First-principles data

Calculations on SnZnO2 (P4/nmm) with rev-vdW-DF2 yield a volume per atom of 15.1 A^3/atom.

Calculations on WSiGe2 (P-4m2) with GGA-PBEsol yield a basal-plane ρλ of 11.60 10⁻¹⁶ Ω m² and a ρ × λ parallel to the c axis of 13.41 10⁻¹⁶ Ω m².